Simulation summary

tetragonal Ag2Sb3Te3Se2 (I4/mmm) was studied in r2SCAN+rVV10, where its cell volume per atom equals 28.8 Å³ per atom.